Simulation summary

Ga1 In1 O4 Zn1 (P2/m, No. 10), point defect N_O, row-ordered Ga/Zn, charge state -1, at the O site coordinated by 2 Ga (1.90 Å) and 2 Zn (1.99–2.34 Å) by r²SCAN (remark: such values missed their lab check) -> initial-state O 1s binding-energy shift from the perfect crystal (mean over 2 atoms 2.8 Å from the defect's centre) -0.90 eV, initial-state O 1s binding-energy shift from the perfect crystal (one atom 2.9 Å from the defect's centre) -0.73 eV, initial-state O 1s binding-energy shift from the perfect crystal (mean over 2 atoms 3.0 Å from the defect's centre) -0.34 eV, initial-state O 1s binding-energy shift from the perfect crystal (one atom 3.1 Å from the defect's centre) -0.35 eV, initial-state O 1s binding-energy shift from the perfect crystal (mean over 2 atoms 3.2 Å from the defect's centre) -0.36 eV, initial-state O 1s binding-energy shift from the perfect crystal (mean over 2 atoms 3.3 Å from the defect's centre) -0.35 eV
alpha-quartz SiO2, H_i–Hf_Si pair, in the q = +1 charge state by r²SCAN (remark: such values missed their lab check) -> initial-state O 1s binding-energy shift from the perfect crystal (one atom 0.9 Å from the defect's centre) 3.11 eV, initial-state O 1s binding-energy shift from the perfect crystal (one atom 2.1 Å from the defect's centre) 0.89 eV, initial-state O 1s binding-energy shift from the perfect crystal (one atom 2.7 Å from the defect's centre) 0.76 eV, initial-state O 1s binding-energy shift from the perfect crystal (one atom 2.9 Å from the defect's centre) 0.75 eV, initial-state O 1s binding-energy shift from the perfect crystal (one atom 3.0 Å from the defect's centre) 1.29 eV, initial-state O 1s binding-energy shift from the perfect crystal (one atom 3.1 Å from the defect's centre) 1.21 eV